Simulation summary

optB88-vdW gives lanthanum hexaboride [No. 221] a ν (Hill average) of 0.204, a polycrystalline longitudinal elastic wave velocity v<sub>l</sub> of 8.555 km/s, a v<sub>t</sub> (polycrystal) of 5.216 km/s and an elastic Debye temperature θ<sub>D</sub> of 788.7 K. Experiment gives it a Poisson's ratio of 0.2 and a Debye temperature of 438 K (calorimetric). DFT-PBE gives ordered AlP<sub>0.75</sub>As<sub>0.25</sub> [No. 160] (+6.75% shear strain between [1-100] and [0001]) (remark: without LO-TO splitting) a highest-frequency Γ mode without LO–TO splitting of 445 1/cm. DFT-PBE gives ordered Si<sub>0.75</sub>Sn<sub>0.25</sub> [No. 225] a V/N of 18 Å³/atom. PET-MAD-S 1.6 (machine-learned potential) predicts that KCuInS<sub>3</sub> [No. 44] (remark: without LO-TO splitting) has a highest-frequency Γ mode without LO–TO splitting of 361 1/cm. DFT-PBEsol gives Mg<sub>4</sub>Zn<sub>4</sub>S<sub>5</sub>Se<sub>3</sub> [No. 160] (-2% biaxial strain in the (0001) plane) a V/N of 21 Å³/atom. DFT-r2SCAN predicts that Ti3PdSi4 [Pm] (+1% biaxial strain in the (001) plane) has a lattice parameter along the a axis of 4.989 Å, a length of lattice vector b of 3.705 Å, a unit-cell edge length c of 6.453 Å, a density of 5.044 g/cc, a nearest-neighbor distance averaged over all atoms of 2.482 Å and a shortest Pd nearest-neighbour distance of 2.504 Å. DFT-PBEsol predicts that SnGe3Te4 [Cm] (-1% biaxial strain in the (001) plane) (remark: doubtful: the gap is so narrow that the bands may be inverted) has a conduction-band effective mass of 0.14 m_e. PBE+D3(BJ) predicts that TaWMo<sub>2</sub>Se<sub>8</sub> [No. 187] (-1.5% biaxial strain in the (11-20) plane, other dimensions held) has a nearest-neighbor distance averaged over all atoms of 2.533 Å, a shortest W nearest-neighbour distance of 2.529 Å and a distance from W to its farthest first-shell neighbor of 2.538 Å. PBE+D3(BJ) gives Ba<sub>3</sub>La<sub>2</sub>Bi<sub>3</sub> [No. 115] (remark: doubtful: it includes the strain energy of another functional's geometry) a formation energy from the elements of -0.6 eV atom⁻¹. PBEsol+U gives ScBi<sub>2</sub>FeO<sub>6</sub> [No. 146] (+2% biaxial strain in the (0001) plane) (remark: doubtful) a conduction-band effective mass of 3.18 m_e. DFT (LDA) predicts that Ag<sub>2</sub>TaNbO<sub>6</sub> [No. 148] (remark: doubtful: it includes the strain energy of another functional's geometry) has a formation energy from the elements of -2.2 eV atom⁻¹. RPBE gives TaMo<sub>5</sub> [No. 65] (+2% biaxial strain in the (001) plane) a calculated bandgap energy of 0.0 eV. DFT-PBEsol predicts that Sc2In2AlN5 [R3m] (-2.25% uniaxial strain along [0001]) has a lattice parameter along the a axis of 3.178 Å, a unit-cell edge length c of 37.80 Å, a density of 6.275 g/cc, a nearest-neighbor distance averaged over all atoms of 2.205 Å, a shortest In nearest-neighbour distance of 2.270 Å and a distance from In to its farthest first-shell neighbor of 2.308 Å. AM05 predicts that InAlPAs [No. 160] (-0.5% biaxial strain in the (0001) plane) has an orientationally averaged effective hole mass (harmonic average) of 0.158 m_e. DFT-PBE gives FePtMn<sub>2</sub> [No. 216] an electronic density of states near the Fermi level (within about 0.2 eV) of 1.117 states/eV per atom, an average Fermi velocity of 1.946 10⁵ m/s, a spin polarisation near the Fermi level of 32.19 % and a maximum spin magnetic moment on a single atom of 2.921 μ_B. DFT-r2SCAN predicts that ordered GaP<sub>0.5</sub>As<sub>0.5</sub> [No. 31] has a formation energy from the elements of -0.5 eV atom⁻¹.